First-principles data

Formula & System & Theory & Remark & Nearest nonbonded approach of adsorbate F to surface Al [angstrom] & Largest change in C-F bond length on adsorption [angstrom] \\
\hline
CF3 adsorbed on amorphous Al2O3 with 7.2 OH per nm² & coverage 0.90 per nm², intact & r²SCAN+rVV10 & one small patch, and a learned potential made the glass; the surface is metastable, as it has a lower form & 3.01 & 0.010 \\